Computed values

[HSE06] Fe9Al2In in P-3m1: DOS near E_F (about ±0.4 eV) = 0.435 states/eV per atom, spin polarisation in the vicinity of the Fermi level = -47.28 %, largest atomic spin magnetic moment = 3.105 Bohr magnetons
[B3LYP] GaInAl4P4As2 in Cm, uniaxial [001] strain of +4.5%: calculated energy band gap = 2.52 eV